Computed values

CH2C(C)CC_ads on ruthenium (0001)
functional: rev-vdW-DF2
total net Bader charge summed over the adsorbate atoms: -1.14 e
work function change upon adsorption at one adsorbate per 1.02 nm²: -0.34 eV
ω_max of the adsorbate (harmonic): 3132 cm^-1

HNEtMe adsorbed on α-cristobalite SiO2(101) with 4.9 single silanols per nm², non-dissociative adsorption, θ = 0.61 nm⁻²
functional: RPBE-D3//r²SCAN+rVV10
remark: the same calculation in r2SCAN+rVV10 missed its lab check; at best metastable, as a reacted form is lower in r2SCAN+rVV10
adsorption energy, defined as E(adsorbate/surface) − E(surface) − E(free adsorbate): -0.94 eV

a-InGaZnO4 model prepared by cooling at 270 K/ps, O atom (of a hydroxyl; neighbours Ga at 1.93 Å (which has 4 O), Ga at 2.05 Å (5 O), In at 2.57 Å (5 O); H at 0.982 Å; 0.98 Å from the defect) at interstitial H (charge +1; as a hydroxyl; nearest metals Ga at 2.3 Å, Ga at 2.5 Å, In at 3.2 Å, Ga at 3.4 Å and In at 3.5 Å), broadening = 1 eV, energy calibrated to expt. ZnO peak
functional: LAK with a full core hole on r²SCAN geometries
remark: such values missed their lab check; a learned potential made the glass; includes a lasting rearrangement of the glass
O K-edge onset energy (σ = 0.25 Mb): 534.20 eV
center of gravity of the O K-edge absorption from 528 to 548 eV: 539.23 eV
photon energy at the only peak of the oxygen K-edge X-ray absorption spectrum: 536.9 eV

β-silicon nitride, v_N–C_Si, q = +1, point group Cs
functional: PBEsol at r²SCAN's lattice
mean separation of the defect's carbon atom from 3 neighbouring nitrogen atoms: 1.392 Å

an isolated pair of neutral Ar and Co atoms, lowest electronic state found, relative to the separate atoms
functional: scalar-relativistic MP2
remark: not checked against measurements
interaction potential at an internuclear distance of 1.2 Å: 26.14 eV
interaction potential at an internuclear distance of 1.8 Å: 2.350 eV
interaction potential at an internuclear distance of 2 Å: 1.063 eV
interaction potential at an internuclear distance of 2.2 Å: 0.422 eV
interaction potential at an internuclear distance of 2.6 Å: 0.132 eV
interaction potential at an internuclear distance of 2.8 Å: 0.075 eV

α-Al2O3(0001), hydroxylated, 15.3 bridging OH groups/nm², reaction O-H* + Si(nPr)Cl3 → O-Si(nPr)Cl2* + HCl (first ligand exchange), 1.37 nm² surface cell
functional: transition-state theory on r²SCAN+rVV10
remark: this method missed its lab check on barriers
log10 of the rate coefficient in s⁻¹ for crossing the barrier out of the adsorbed state at 100 °C: -4.3
log10 of the rate coefficient in s⁻¹ for crossing the barrier out of the adsorbed state at 200 °C: -0.9
log10 of the rate coefficient in s⁻¹ for crossing the barrier out of the adsorbed state at 300 °C: 1.3
log10 of the rate coefficient in s⁻¹ for crossing the barrier out of the adsorbed state at 400 °C: 2.8

GeLiZn [P-6m2, No. 187], crystal structure from r2SCAN
functional: LAK
Fermi velocity averaged over the Fermi surface: 8.62 ×10⁵ m/s

elementary step acacH* → acac* + H* on the (321) surface of molybdenum, Hacac: acetylacetone (enol), acac: acetylacetonate
functional: optB88-vdW//rev-vdW-DF2
remark: not checked against measurements
reaction energy relative to isolated adsorbed species, without coadsorbate interactions: -1.23 eV